| compound | system | method | remark | energy of reaction with all species adsorbed separately [eV] |
|---|---|---|---|---|
| the reaction N2H4* → 2 NH2* on Mo(111) | - | optB88-vdW//rev-vdW-DF2 | not checked against measurements | -2.92 |
| CH<sub>3</sub>C(C)CHC(C)CH<sub>3</sub>* dissociation into CH<sub>3</sub>C(C)CH* and CH<sub>3</sub>CC* on O-precovered Ru(0001) (9.8 O/nm²) | in-plane cell area 1.02 nm² | optB88-vdW//rev-vdW-DF2 | not checked against measurements | 1.33 |